## Si_Ta substitutional defect in amorphous Ta40W35Si25, sample mean, one value per site
DFT (r2SCAN) results
remark: not checked against measurements; a learned potential made the glass; some hops differ from the host atom's; only 2 sites gave a value; sites were chosen for an easy hop of the host's atom
E_bind to an adjacent Ta vacancy (> 0 for attraction): -0.05 eV
vacancy-hop activation energy relative to Ta self-diffusion (migration barrier difference minus binding energy): -0.70 eV

## Ga_Ta substitutional defect in amorphous Ta4N, sample mean, one value per site
RPBE on r2SCAN geometries results
remark: not checked against measurements; a learned potential made the glass; sites were chosen for an easy hop of the host's atom
E_bind to an adjacent Ta vacancy (> 0 for attraction): 0.03 eV
barrier to jump into a neighbouring Ta vacancy: 0.41 eV
vacancy-hop activation energy relative to Ta self-diffusion (migration barrier difference minus binding energy): -0.40 eV

## Ge on Ta's site in amorphous Ta50Si20N30, mean over sites
PBEsol on r2SCAN geometries results
remark: not checked against measurements; a learned potential made the glass; some hops differ from the host atom's; sites were chosen for an easy hop of the host's atom
E_bind to an adjacent Ta vacancy (> 0 for attraction): 0.39 eV

## Be_Ta substitutional defect in amorphous Ta4N5, sample mean, one value per site
DFT (r2SCAN) results
remark: not checked against measurements; a learned potential made the glass; some hops differ from the host atom's; only 1 site gave a value; sites were chosen for an easy hop of the host's atom
E_bind to an adjacent Ta vacancy (> 0 for attraction): 0.23 eV

## Ga on Ta's site in amorphous Ni50Ta50, mean over sites
PBEsol on r2SCAN geometries results
remark: not checked against measurements; a learned potential made the glass; only 2 sites gave a value; sites were chosen for an easy hop of the host's atom
E_bind to an adjacent Ta vacancy (> 0 for attraction): -0.01 eV
barrier to jump into a neighbouring Ta vacancy: 0.26 eV

## Zr_Ta substitutional defect in amorphous Ta75Si25, sample mean, one value per site
DFT (r2SCAN) results
remark: not checked against measurements; a learned potential made the glass; only 1 site gave a value; sites were chosen for an easy hop of the host's atom
E_bind to an adjacent Ta vacancy (> 0 for attraction): 0.47 eV
barrier to jump into a neighbouring Ta vacancy: 0.62 eV
vacancy-hop activation energy relative to Ta self-diffusion (migration barrier difference minus binding energy): -0.68 eV

## Ge_Ta substitutional defect in amorphous Ta40W35Si25, sample mean, one value per site
RPBE on r2SCAN geometries results
remark: not checked against measurements; a learned potential made the glass; only 1 site gave a value; sites were chosen for an easy hop of the host's atom
E_bind to an adjacent Ta vacancy (> 0 for attraction): 0.33 eV
barrier to jump into a neighbouring Ta vacancy: 0.05 eV
vacancy-hop activation energy relative to Ta self-diffusion (migration barrier difference minus binding energy): -0.69 eV